Computed values

A Cl atom (in Cl3Ti; bonded to Ti) of the adsorbed product of the step TiCl4 → TiCl3* + Cl* on Ru(0001) with one hcp-bound O atom per four top-layer Ru atoms (2×2 periodicity) (adsorbed at an areal density of 0.99/nm²) was studied in RPBE ΔSCF on r²SCAN+rVV10 geometries (remark: its lab check passed, but had no case like this; the product may have lower forms), where its Cl 2p3/2 core-level binding energy (CLBE, Fermi-level reference, aligned to one measured peak) equals 198.14 eV.
Within RPBE, Si dangling-bond defect of the Si_2O≡Si type near the interface of HfO2 on Si(001) (0.4 Å into the Si from interface 1, the upper (001) face of Si against HfO2, total charge 0, reaction: Si• + HF → Si-F + H) (remark: one path at one site in one model; the released atom ends up bonded, not free; an end point may not be fully relaxed; the reactants have a lower arrangement; not checked against measurements) is found to have an energy of the initial state with respect to the neutral dangling bond plus free HF of 0.50 eV.
Within GGA-PBEsol, tetragonal (P42/nmc) HfO2 with In on 6.25% of the cation sites and Nb on 6.25% of the cation sites (stress-free, one quasi-random Hf28In2Nb2O64 cell) (remark: the same calculation in r2SCAN+rVV10 missed its lab check; the tetragonal cell is distorted, and is tetragonal only on average) is found to have a mean strain-clamped static permittivity, electronic plus ionic of 39.1, a lowest principal static κ at fixed strain of 19.1, an intermediate principal clamped static permittivity ε^S of 44.1 and a largest principal static dielectric constant at fixed strain of 54.1.
Within HISS, V_O defect in the interface region of Al2O3 on Ge(001) (in a-Al2O3 at a distance of 1.4 Å from interface 1, where the upper Ge(001) surface meets Al2O3, position coordinated to 1 Al and 1 Ge) (remark: one site in one model; includes a wider rearrangement of the stack; the carrier is trapped on other atoms nearby; not converged with the cell's size; a lower structure may be missing; the same calculation in HSE06 missed its lab check) is found to have a Hubbard U of the defect level, U_eff, with q = +1 as the middle charge state of -0.66 eV.
Within G₀W₀@r²SCAN + r²SCAN relaxation energies, Sn at the Bi position in orthorhombic SrBi2Ta2O9 (space group Cmc2_1, No. 36) (remark: the host's gap is unsure; not converged with the cell's size; not checked against measurements) is found to have a (+/-) transition level above the valence band of 2.49 eV.
Within HSE06 on r²SCAN geometries, InAs (F-43m) with a substitutional germanium concentration of 1.1×10²¹ cm⁻³ (6.25% of the indium sublattice) (non-SOC calculation, ordered array of charge-neutral dopants, undoped r2SCAN+rVV10 cell parameters) (remark: not checked against measurements; the sampled k-points may miss some valleys) is found to have a Fermi level referenced to the CBM in the charged, jellium-compensated undoped cell with as many conduction electrons of 1.519 eV.
Within r²SCAN-D4//ωB97X-D3(BJ), the gas-phase EI fragmentation SiF2Br + e⁻ → [SiFBr]⁺ + F + 2e⁻ (remark: not checked against measurements) is found to have a thermochemical reaction threshold ΔE(0 K) of 14.45 eV.
The etch step *GaCl2 + HF(g) → *GaCl2-F + H (on 1 N) (HF splitting its H-F bond) on GaN(0001), with three Cl for every four top Ga atoms (1.05 nm² cell) was studied in r²SCAN+rVV10 (remark: not checked against measurements; a barrierless path may exist; a higher saddle may lie on the way; the polar slab has an unscreened field; the saddle covers only a later part of the step), where its intrinsic barrier from the adsorbed state equals 1.46 eV, its transition-state energy relative to the separated reactants equals 0.94 eV and its overall barrier height, max(E_j − E_i) for state j after state i equals 1.46 eV.
Within r²SCAN ΔSCF, a Ga atom (neighbours O at 1.84, 1.86 and 1.88 Å; H at 1.58 Å; nearest metal Ga at 3.22 Å; 1.58 Å from the defect) at an O vacancy holding one H (charge -1; as H on metal; the missing O was bonded to 2 In and 1 Ga; nearest metals Ga at 1.6 Å, In at 2.3 Å, Ga at 3.3 Å, In at 3.6 Å and In at 3.7 Å) in amorphous InGaZnO4 with a low mass density of 4.75 g cm⁻³ (remark: not checked against measurements; a learned potential made the glass; metals trap two of the electrons, and in HSE06 such forms are almost never as stable as charge +1; without the cell's charged background, about 0.2 eV higher per unit of positive charge) is found to have a Ga 2p core-level shift (CLS) from the mean Ga binding energy in the pristine film of -0.09 eV.
Within r2SCAN meta-GGA, Pca21-phase Hf0.5Zr0.5O2 with W on 6.25% and vacancies on 3.12% of the cation sites, the vacancies compensating the dopant charge (zero stress, one Zr15Hf14W2O64 special quasirandom structure (SQS)) is found to have a mean strain-clamped static permittivity, electronic plus ionic of 25.7, a clamped static relative permittivity along a (long axis) of 22.2, a low-frequency dielectric constant along [010], clamped cell of 26.3 and a static dielectric tensor component ε_33 at fixed strain, with 3 along the polar axis c of 28.5.
An O atom (neighbours Ga at 1.80 Å (which has 4 O), Zn at 1.91 Å (4 O), Zn at 1.95 Å (4 O)) in In-Ga-Zn oxide (amorphous, 1:1:2 metal atomic ratio) (quenched, defect-free, sample ID 4, 1 eV broadening applied, energy calibrant: measured ZnO peak) was studied in LAK with a full core hole on r²SCAN geometries (remark: not checked against measurements; a learned potential made the glass), where its O K-edge absorption intensity at the top of peak 1 of 2 (as a cross section) equals 1.02 Mb and its O K-edge absorption cross section at the 2nd of 2 peaks equals 0.52 Mb.
Within RPBE, interstitial O at the Σ5 (310)[001] symmetric tilt grain boundary in θ-CuAl2 (1 solute atom per 0.91 nm²) (remark: not checked against measurements) is found to have a ground-state-site segregation energy from an interstitial site in bulk CuAl2 (negative if energetically favourable) of -0.17 eV.
Within a collision-limit estimate on CCSD(T)//PBE0-D3(BJ), the gas-phase reaction Rh(iPr-amd)(chd) → Rh(iPr-amd) + chd (chd: 1,3-cyclohexadiene, iPr-amd: N,N'-diisopropylacetamidinato) (remark: not checked against measurements; a ground state's spin is unsure) is found to have an upper bound on log10(k∞/s⁻¹) at 200 °C of -17.0, an upper bound on log10(k∞/s⁻¹) at 300 °C of -10.5 and an upper bound on log10(k∞/s⁻¹) at 400 °C of -5.9.
Pca2_1 Hf0.5Zr0.5O2:(Ga,Sc) with 6.25% Ga and 6.25% Sc on the cation sublattice and 3.12% charge-compensating V_O on the O sublattice (stress-free, one SQS (Hf14Zr14Ga2Sc2O62), homogeneous switching, polar layers become spacers and spacers become polar) was studied in GGA-PBEsol (remark: the same calculation in r2SCAN+rVV10 missed its lab check; a more distorted form of the stress-free polar phase is lower; real films switch at far lower fields), where its intrinsic coercive field from the maximum slope of the switching path, forward equals 10.4 MV/cm and its backward intrinsic coercive field (maximum-slope estimate from the switching path) equals 5.5 MV/cm.
the aqueous equilibrium [Cu(H2O)4]⁺ + C6H6NO6³⁻ ⇌ [Cu(C6H6NO6)(H2O)]²⁻ + 3 H2O (ligand, in any protonation state: nitrilotriacetate) was studied in PBE0-D3(BJ)/SMD//B3LYP-D4 with 12 explicit outer waters (remark: the same calculation in ωB97M-V/SMD missed its lab check; the method's mean absolute error on like measurements is 2.2 log units), where its log10 of the complex formation constant at 25 °C equals 11.4.
the gas-phase dissociative ionization e⁻ + Ga(O)H → GaH⁺ + O + 2 e⁻ was studied in r²SCAN-D4//ωB97X-D3(BJ) (remark: not checked against measurements), where its thermochemical reaction threshold ΔE(0 K) equals 12.90 eV.
the gas-phase ligand-exchange reaction SiCl(CH3)3 + AlCl3 → SiCl2(CH3)2 + Al(CH3)Cl2 was studied in PBE0-D3(BJ)//ωB97X-D3(BJ) (remark: not checked against measurements), where its enthalpy of activation at 298 K (singlet pathway, from separated reactants) equals 118.4 kJ mol⁻¹.
Within r²SCAN with semicore states, an In atom (bonded to 6 O at 2.02 to 2.37 Å) in In-Ga-Zn oxide (amorphous, 1:3:6 metal atomic ratio) (defect-free, melt-quenched sample 3) (remark: such values missed their lab check, which had only other elements; a learned potential made the glass) is found to have a C_Q (e²qQ/h) of ¹¹⁵In of -311 MHz.
Within CCSD(T)//ωB97X-D3(BJ), the gas-phase dissociative ionization e⁻ + ScBr → Sc + Br⁺ + 2 e⁻ (remark: not checked against measurements; includes a large, rough spin-orbit shift; a ground state's spin is unsure) is found to have a thermochemical reaction threshold ΔE(0 K) of 15.37 eV.
The etch step *PtCl + *Cl → PtCl2(g) (the Pt is an adatom, and takes Cl from the terrace) on Pt(111) with 3.7 Cl/nm² on the terrace (1.07 nm² surface cell) was studied in transition-state theory on rev-vdW-DF2//r²SCAN+rVV10 (remark: not checked against measurements; a higher saddle may lie on the way; its electronic state is in doubt; the products lie above the transition state; the saddle may be that of another motion), where its log10 of the first-order rate constant k (s⁻¹) for crossing the barrier at 25 °C equals 10.0, its log10 of the first-order rate constant k (s⁻¹) for crossing the barrier at 250 °C equals 11.1 and its log10 of the first-order rate constant k (s⁻¹) for crossing the barrier at 600 °C equals 11.7.
Within transition-state theory on rev-vdW-DF2 on r²SCAN+rVV10 geometries, one H2O molecule in amorphous SiO_x (x = 1.5) in a supercell of composition Si44O66 (remark: not checked against measurements; the glass is a bond-switching model; uncertain by an order of magnitude or more; a real film may be far more permeable) is found to have a log10 of the permeation coefficient in mol/(m·s·Pa) (low-pressure limit, 200 °C, median of 5 cells) of -20.6, a log10 of the permeation coefficient in mol/(m·s·Pa) (low-pressure limit, 400 °C, median of 5 cells) of -19.1 and a log10 of the permeation coefficient in mol/(m·s·Pa) (low-pressure limit, 900 °C, median of 5 cells) of -17.4.
the reaction in water of the H2F3⁻ anion with the silicon nitride model compound Si(NHSiH3)3-NH2 to break the Si–N bond (with 3 extra explicit water molecules and 1 M etchant, via an associative route) was studied in PBE0-D3(BJ)/SMD//B3LYP-D4 (remark: this method missed its lab check), where its Gibbs free energy of the reactant complex relative to the separated reactants at 25 °C equals -3.7 kJ mol⁻¹, its Gibbs free energy of the first transition state (Si-F bond formation) relative to the separated reactants at 25 °C equals 27.2 kJ mol⁻¹, its free energy of the adduct intermediate relative to the isolated reactants at 25 °C equals -34.5 kJ mol⁻¹, its ΔG‡ of the second TS (Si–N scission with H transfer, 25 °C) measured from the separated reactants equals -6.6 kJ mol⁻¹ and its product-complex free energy at 25 °C, referenced to the free reactants equals -68.0 kJ mol⁻¹.
Within optB86b-vdW, bilayer WSe2 (bottom)/MoSSe (top, S-Mo-Se going up) with stacking sequence AbA CaC (stacking notation starts at the bottom, capitals mark anions, common in-plane lattice imposed on the layers) (remark: not checked against measurements) is found to have an electrostatic potential step Δφ across the slab (vacuum above minus below) of 658.7 mV, an interlayer shear frequency ω_S in the rigid-layer model of 16.1 cm-1 and an ω_LBM (rigid layers) of 28.9 cm-1.
the aqueous half-reaction [Sb(OH)5(H2O)] + 2 H⁺ + 2 e⁻ ⇌ [Sb(OH)3] + 3 H2O was studied in ωB97M-V/SMD//B3LYP-D4 with no outer waters (remark: this method missed its lab check; the method's mean absolute error on like measurements is 0.49 V), where its E°_red (vs. SHE) equals 0.81 V.